Calculated properties

We ran PBE+D3(BJ) on Al<sub>3</sub>Se<sub>2</sub>S [Cm] and found that its hole eff. mass (directional harmonic avg.) is 0.473 m_0. We ran DFT (PBEsol) on In<sub>3</sub>AlN<sub>4</sub> [Pm] (-3% equibiaxial strain in (001)) and found that its hole eff. mass (directional harmonic avg.) is 0.179 m_0, its energy relative to the unstrained structure is 20.83 meV per atom and its average in-plane stress (tensile positive) is -7.855 GPa. When In<sub>3</sub>PAs<sub>2</sub> [C222] is calculated with r2SCAN+rVV10, the hole eff. mass (directional harmonic avg.) is 0.068 m_0. We ran r2SCAN meta-GGA on TiS2 [Pca21] and found that its hole eff. mass (directional harmonic avg.) is 0.417 m_0. We ran mBJ on KNaSbNbO<sub>6</sub> [F-43m] (+3% (110) biaxial strain, out-of-plane dimension fixed) (remark: doubtful) and found that its hole eff. mass (directional harmonic avg.) is 1.918 m_0. When Sc<sub>2</sub>Ge<sub>2</sub>Te<sub>5</sub> [P-3m1] (pressure: 4 GPa) is calculated with rev-vdW-DF2 (remark: doubtful), the hole eff. mass (directional harmonic avg.) is 0.327 m_0. We ran DFT (PBE) on InScO<sub>3</sub> [R3c] and found that its hole eff. mass (directional harmonic avg.) is 1.805 m_0, its G<sub>Hill</sub> is 67.73 GPa, its polycrystalline Young's modulus (Hill) is 178.2 GPa, its single-crystal elastic constant C11 is 275.1 GPa and its single-crystal elastic constant C12 is 138.4 GPa. We ran r2SCAN meta-GGA on Al<sub>6</sub>PAs<sub>2</sub>Sb<sub>3</sub> [P3m1] and found that its hole eff. mass (directional harmonic avg.) is 0.291 m_0. When Sr<sub>2</sub>BiNbO<sub>6</sub> [Pmm2] (pressure: 12 GPa) is calculated with DFT (PBEsol) (remark: doubtful: the gap is so narrow that the bands may be inverted), the hole eff. mass (directional harmonic avg.) is 0.387 m_0. When Sn<sub>2</sub>S<sub>3</sub>Se [Cm] (pressure: 1.5 GPa) is calculated with r2SCAN+D3(BJ), the hole eff. mass (directional harmonic avg.) is 0.916 m_0. We ran r2SCAN meta-GGA on hexagonal lanthanum(III) oxide (-3% equibiaxial strain in (0001)) and found that its hole eff. mass (directional harmonic avg.) is 1.279 m_0. We ran AM05 on Pb<sub>2</sub>ZrTiO<sub>6</sub> (lead zirconate titanate 50/50) [P4/mmm] (remark: doubtful) and found that its hole eff. mass (directional harmonic avg.) is 1.647 m_0.